Computed values

Q: What does HSE06 ΔSCF on r²SCAN geometries give for a vacancy of Ga next to interstitial H in wurtzite GaN (P63mc) (charge -2, atom: N with 3 Ga at 1.86 Å, 2.1 Å from the defect) (remark: such values missed their lab check)?
A: The N 1s binding energy shift with respect to the pristine bulk is -2.16 eV.

Task: estimate the r²SCAN + T-matrix and Boltzmann transport result for an As<sub>O</sub> center in wurtzite BeO (q = -1, defect density 1×10²⁰ cm⁻³, without phonon-carrier scattering) (remark: this method missed its lab check on dopants that give free carriers; the defect's scattering is probably a little low; the change in the bonds probably reaches beyond the atoms calculated).
Answer: average phonon-defect scattering rate at 3 THz 6.2 ns⁻¹, average phonon-defect scattering rate at 4 THz 47 ns⁻¹, average phonon-defect scattering rate at 6 THz 340 ns⁻¹, average phonon-defect scattering rate at 8 THz 130 ns⁻¹, average phonon-defect scattering rate at 12 THz 140 ns⁻¹ and average phonon-defect scattering rate at 16 THz 170 ns⁻¹

Task: estimate the RPBE on r²SCAN+rVV10 geometries result for one Sr atom on free-standing pristine monolayer 1H-WS2 (remark: not checked against measurements; assumes that the spin changes freely).
Answer: through-plane migration barrier across the sheet from the landing site 7.47 eV

Q: What does DFT (r2SCAN) give for the Cl<sub>O</sub>-H<sub>i</sub> complex in baddeleyite (ZrO<sub>2</sub>) (charge +2, on the O site with 3 Zr at 2.05 to 2.16 Å, atom: Cl with 5 Zr at 2.44 to 3.29 Å and 9 O at 2.64 to 3.08 Å, part of the defect)?
A: The ground-state Bader charge of Cl is -0.68 e.

Q: What does ωB97X-D3(BJ) give for the vapor-phase conversion of PtF<sub>6</sub> and BH<sub>3</sub> into PtHF<sub>5</sub> and BH<sub>2</sub>F by exchange of ligands?
A: The d(B–F) of the new bond in the second product is 1.32 angstrom, the second-product Mayer bond order for the newly created B–F bond is 1.21 and the charge on the boron centre in the second product by Hirshfeld partitioning is 0.26 e.

Task: estimate the ωB97M-V//ωB97X-D3(BJ) result for gaseous TiF(NH2)⁺ (cation of: amidofluorotitanium).
Answer: spin multiplicity of the lowest electronic state 2

Task: estimate the PW6B95-D3(BJ)//ωB97X-D3(BJ) result for the gas-phase oxidative addition Rh(Me-amd)(CO) + Si2H6 → Rh(Me-amd)(SiH3)2(CO) (Me-amd: N,N'-dimethylacetamidinate) (remark: the same calculation in ωB97M-V missed its lab check on transition metals' reaction enthalpies; the bond is only partly broken in the product).
Answer: ΔH<sub>rxn</sub> at 298 K -201.2 kJ/mol

Task: estimate the DFT (r2SCAN) result for an O atom (neighbours Zn at 2.08 Å (which has 4 O), In at 2.16 Å (5 O), In at 2.17 Å (3 O), In at 2.28 Å (6 O); 3.81 Å from the defect) at an O vacancy holding one H (charge -1; as H on metal; the missing O was bonded to 2 In, 1 Ga and 1 Zn; nearest metals Zn at 1.8 Å, Ga at 1.9 Å, In at 2.0 Å, In at 2.6 Å and In at 3.8 Å) in low-density a-InGaZnO<sub>4</sub> model with ρ = 5.24 g·cm⁻³ (remark: such values missed their lab check; a learned potential made the glass; it may ionize in a larger cell; metals trap two of the electrons, and in HSE06 such forms are almost never as stable as charge +1).
Answer: electric quadrupole coupling constant C_Q of the O-17 nucleus -2.61 MHz and quadrupolar asymmetry 0.81